First-principles data

We ran DFT-r2SCAN on LiRu3Al4 [Pmmm, orthorhombic] and found that its mass density is 6.46 g/cm³, its decomposition energy (negative if stable) is 23 meV/atom, its cohesive energy E_c is 5.00 eV per atom and its density of states at the Fermi level is 0.33 per eV per atom.
When YAl [Pm-3m] is calculated with DFT-PBEsol, the modulus of elasticity in shear is 38 GPa and the tensile modulus is 97 GPa.
We ran r²SCAN+U on Ca2FeTeO6 [P21/c] and found that its formation energy is -2.30 eV per atom.
We ran r²SCAN+rVV10 on Sc2TiN(1 0 3) surface [Immm, orthorhombic] and found that its work function Φ is 3.24 eV.
We ran vdW-DF-cx on Ta2CTe2 [P-3m1, trigonal] and found that its cell volume per atom is 19.2 Å³/atom.
We ran DFT-r2SCAN on ordered MgSe0.2S0.8 [R-3m, rhombohedral] (remark: no self-trapped carrier was found) and found that its E_ST (hole) is 0.00 eV.
We ran DFT-r2SCAN on Ge2Te3 [P-1, triclinic] and found that its formation energy is -0.04 eV per atom.
We ran DFT-r2SCAN on NdRh2GeSi [P4/mmm, tetragonal] and found that its formation energy is -1.06 eV per atom.
When Sc2NiIn2Sn4(1 5 1) surface [Cmmm, orthorhombic] (no spin) is calculated with r²SCAN+rVV10, the work function Φ is 4.22 eV.
We ran DFT-r2SCAN on Fe13Si3(1 1 0) surface [Pm-3m, cubic] and found that its specific surface energy is 2.24 J m-2.
We ran r²SCANh on Cu24AsP7Se16S16 [Cm, monoclinic] and found that its cell volume per atom is 18.8 Å³/atom.
We ran r²SCAN+rVV10 on W2N3 [P63/mmc] and found that its magnetic moment per atom is 0.00 Bohr magnetons per atom.